DFT results

Compound & Space group & System & Method & Workfunction [eV] \\
\hline
ScSb (11-20) & P63/mmc & film thickness 8.2 Å & WC & 4.2 \\
V5Al2 & C2/m & (001) surface, 13.2 Å film & DFT-HSE06 & 3.5 \\
Ni4Co3Mo (100) & I4/mmm & film thickness 5.2 Å & DFT-r2SCAN & 4.6 \\
MgYGe & I4/mmm & (001) surface, 22.7 Å film & DFT-PBEsol & 3.0 \\
NbZr3C2N2 (11-20) & R-3m & film thickness 8.1 Å & r²SCAN+SOC & 2.9 \\
Sn5Pt2 & - & (10-11) thin film, thickness of about 8 Å, with substitution of the outermost Sn by Ge & DFT-PBEsol & 4.3 \\
MoNb & - & (110) thin film, thickness ≈ 9 Å & DFT-HSE06 & 4.5 \\
Ga6Ir4Y & - & (001) thin film, roughly 9 angstroms thick, using the ordered phase's crystallographic axes, outermost gallium atoms replaced by germanium & DFT (LDA) & 5.1 \\
Ta2SnSe4 & Imm2 & (100) surface, 8.5 Å film & HISS & 4.5 \\
RhTa & - & (001) thin film, ~11 Å slab cut parallel to {0001} of the hexagonal parent structure, with Ir occupying the outermost Rh sites & DFT-HSE06 & 4.6 \\
Cu2CaBaSi2 (11-20) & P-3m1 & film thickness 8.2 Å & DFT-r2SCAN & 3.4 \\
Sc6Te3SeS2 & C2/m & (010) surface, 11.6 Å film & r²SCAN+SOC & 3.1 \\